Simulation summary

compound	case	functional	remark	energy of the transition state relative to the gas-phase reactant [eV]
reaction Rh(MeCp)(chd)* → Rh(cyclo[CH2CHCHCHCHCH])(MeCp)* + H* on Rh(211) precovered with 7.9 O per nm²	1.78 nm² cell, chd: 1,3-cyclohexadiene	RPBE//rev-vdW-DF2	the surface itself rearranges; the layer rearranges into a higher form than its reference, and a lower one may exist	3.77